Within harmonic transition-state theory on r2SCAN+rVV10//rev-vdW-DF2, the CH3OH* → CH2OH* + H* step on an Ru(10-15) slab with 1.2 chd per nm² already adsorbed (1.69 nm² cell, chd: 1,3-cyclohexadiene) (remark: the same calculation in rev-vdW-DF2 missed its lab check on clean surfaces' barriers; any barrier to entering the layer is left out) is found to have a log10 of the reactive uptake coefficient at 300 °C, excluding site blocking by the layer of -0.1.

the decomposition of *Al(CH3)3 to *Al(CH3)2 and *CH3 on N(CH3)2-modified Mo(321) (N(CH3)2 coverage 3.6 nm⁻²) (1.11 nm² of surface per periodic cell) was studied in harmonic transition-state theory on r2SCAN+rVV10//rev-vdW-DF2 (remark: the same calculation in rev-vdW-DF2 missed its lab check on clean surfaces' barriers; the layer rearranges into a higher form than its reference, and a lower one may exist; may be too fast, as any rise to the separated fragments isn't counted), where its log10 of the reactive uptake coefficient at 300 °C, excluding site blocking by the layer equals -0.1.